DFT results

WC gives PuRh₃B₂ (P6/mmm) a magnetic moment of 0.90 μB/atom.
MACE-MPA-0+D3(BJ) (machine-learned potential) predicts that BaSrOTe (P4/nmm) (1/1 superlattice) has a volume of 29.3 Å³/atom.